First-principles data

## Cs$_2$HgGe (space group Cmcm)
r²SCAN results
net magnetic moment μ: 0.00 Bohr magnetons per atom

## BiScSe$_3$ (space group R3m)
r²SCAN results
E$_{form}$: -1.16 eV/atom